{"compound": "amorphous SiO₂ with 4.1 OH/nm²", "system": "bis(ethylcyclopentadienyl)ruthenium adsorbed on a full inhibitor layer of hexamethyldisilazane (bound by SiMe3(NHSiMe3) + H* → SiC3H9* + SiC3H11N; 2.8 per nm²), surface cell area 1.45 nm²", "method": "optB88-vdW//r²SCAN+rVV10", "remark": "not checked against measurements; one patch of a glass that a learned potential made; the slab has a lower form", "adsorption energy for molecular (undissociated) adsorption, negative if favourable [eV]": -0.81}
{"compound": "bare Ru(0001)", "system": "1-hexene adsorbed, 1.01 nm² cell", "method": "rev-vdW-DF2//r²SCAN+rVV10", "remark": "this method missed its lab check on desorption", "adsorption energy for molecular (undissociated) adsorption, negative if favourable [eV]": -1.77}
{"compound": "bare molybdenum(110)", "system": "tetrakis(dimethylamido)molybdenum adsorbed on a full inhibitor layer of butanethiol (bound by BuSH → C4H9S* + ½ H2; 5.9 per nm²), less one molecule per cell,, surface cell area 1.54 nm²", "method": "rev-vdW-DF2//r²SCAN+rVV10", "remark": "not checked against measurements; its electronic state is in doubt", "adsorption energy for molecular (undissociated) adsorption, negative if favourable [eV]": -0.54}
{"compound": "amorphous HfO2 with 6.7 OH per nm²", "system": "1-hexyne adsorbed, 1.19 nm² cell", "method": "rev-vdW-DF2//r²SCAN+rVV10", "remark": "not checked against measurements; one patch of a glass that a learned potential made", "adsorption energy for molecular (undissociated) adsorption, negative if favourable [eV]": -0.86}
{"compound": "amorphous Si3N4 with 4.3 NH2 and 4.3 NH per nm²", "system": "tetrakis(dimethylamido)hafnium adsorbed, 1.16 nm² cell", "method": "ωB97M-V//r²SCAN+rVV10", "remark": "not checked against measurements; one patch of a glass that a learned potential made; the adsorbed molecule has a nearly broken bond; the slab has a lower form", "adsorption energy for molecular (undissociated) adsorption, negative if favourable [eV]": -1.46}
{"compound": "bare TiN(100)", "system": "acetone adsorbed, 1.16 nm² cell", "method": "r²SCAN+rVV10", "remark": "not checked against measurements", "adsorption energy for molecular (undissociated) adsorption, negative if favourable [eV]": -1.33}
{"compound": "amorphous Al2O3 with 7.2 OH per nm²", "system": "acetone adsorbed, 1.11 nm² cell", "method": "optB88-vdW//r²SCAN+rVV10", "remark": "not checked against measurements; includes a surface proton's move; one patch of a glass that a learned potential made; the slab has a lower form", "adsorption energy for molecular (undissociated) adsorption, negative if favourable [eV]": -1.15}
{"compound": "bare copper(111)", "system": "tetrakis(dimethylamido)zirconium adsorbed on a full inhibitor layer of acetylacetone (enol) (bound by Hacac → C5H7O2* + ½ H2; 2.7 per nm²), surface cell area 1.48 nm²", "method": "rev-vdW-DF2//r²SCAN+rVV10", "remark": "not checked against measurements", "adsorption energy for molecular (undissociated) adsorption, negative if favourable [eV]": -0.61}
{"compound": "amorphous Ta₂O₅ with 4.7 OH/nm²", "system": "H2O adsorbed on a full inhibitor layer of trimethoxy(propyl)silane (bound by Si(nPr)(OMe)3 + H* → SiC5H13O2* + CH4O; 1.6 per nm²), surface cell area 1.27 nm²", "method": "rev-vdW-DF2//r²SCAN+rVV10", "remark": "r2SCAN+rVV10 missed its lab check on layers' densities and losses; one patch of a glass that a learned potential made; the slab has a lower form", "adsorption energy for molecular (undissociated) adsorption, negative if favourable [eV]": -0.50}
{"compound": "hydroxylated monoclinic ZrO2(-111), with 4.5 bridging OH per nm²", "system": "(cyclopentadienyl)trimethoxohafnium adsorbed, 1.33 nm² cell", "method": "HSE06-D3(BJ)//r²SCAN+rVV10", "remark": "not checked against measurements; includes a rearrangement of the surface", "adsorption energy for molecular (undissociated) adsorption, negative if favourable [eV]": -3.74}
{"compound": "bare W(110)", "system": "MoOCl4 adsorbed on a full inhibitor layer of pyridine (bound by pyridine → C5H4N* + ½ H2; 4.7 per nm²), less one molecule per cell,, 1.48 nm² cell", "method": "rev-vdW-DF2//r²SCAN+rVV10", "remark": "not checked against measurements; the inhibitors move aside, over an unknown barrier", "adsorption energy for molecular (undissociated) adsorption, negative if favourable [eV]": -2.32}
{"compound": "amorphous TiO₂ with 4.1 OH/nm²", "system": "tricarbonyl(2,3-dimethylbutadiene)ruthenium adsorbed, surface cell area 1.46 nm²", "method": "ωB97M-V//r²SCAN+rVV10", "remark": "not checked against measurements; its electronic state is in doubt; one patch of a glass that a learned potential made", "adsorption energy for molecular (undissociated) adsorption, negative if favourable [eV]": -1.06}